crystal; system; theory; remark; energy of defect formation with the Fermi level at the gap centre [eV]
2H-GaSb; Ga_Sb defect, in the growth that favours it most; r2SCAN+rVV10 with HSE06 band edges; further charges may be stable; 0.45